Calculated properties

1. amorphous InGaZnO<sub>4</sub> generated with a cooling rate of 270 K/ps, O atom (bonded to 3 In and 1 Zn; 3.07 Å from the defect) at an O vacancy (charge 0; the missing O was bonded to 2 In, 1 Ga and 1 Zn; nearest metals Ga at 1.6 Å, In at 1.9 Å, Zn at 2.0 Å, In at 2.3 Å and In at 3.6 Å): LAK on r2SCAN geometries (remark: such values missed their lab check; a learned potential made the glass) ¹⁷O C_Q 3.23 MHz